Calculated properties

- wurtzite MgO with 1 Be for Mg in 16 formula units, stress-free, space group Pm: r2SCAN+rVV10 (remark: not checked against measurements; the wurtzite cell's phonons weren't tested) shortest lattice parameter 3.424 Å, middle lattice parameter 3.432 Å, longest lattice parameter 4.187 Å, V/f.u. 21.29 Å^3, max. displacement from ideal site 0.50 Å
- anatase TiO₂ supercell of 16 formula units with 1 Y substituting for Ti and 1 F for O, lowest-energy ordering sampled, stress-free Pm structure: r2SCAN+rVV10 (remark: not checked against measurements) shortest lattice parameter 3.779 Å, middle lattice parameter 3.802 Å, longest lattice parameter 9.767 Å, V/f.u. 35.08 Å^3, max. displacement from ideal site 0.62 Å